Simulation summary

Within r2SCAN+U, Sr₂LaMn₂O₇ (space group I4mm, #107) is found to have a relative change in magnetic moment per unit volumetric strain, (dM/M)/(dV/V) of 0.45 and a bulk modulus B of 154 GPa.

MnZnGa₂ (space group P4/mmm, #123) was studied in DFT-r2SCAN, where its magnetic moment equals 0.00 μB/atom.